Simulation summary

formula	system	theory	remark	energy relative to the mean of the two neighbouring charge states (positive if this form is never stable) [eV]
amorphous 3:1:1 indium-gallium-zinc oxide	O vacancy with one H 2.9 Å away (charge 0; as H on metal; the missing O was bonded to 2 In, 1 Ga and 1 Zn; the metals nearest to the vacant site are Ga at 1.6 Å, In at 2.2 Å, In at 2.3 Å, Zn at 2.4 Å and Ga at 3.2 Å)	HSE06	not checked against measurements; a learned potential made the glass; the structure isn't a minimum in HSE06; it may ionize in a larger cell	1.30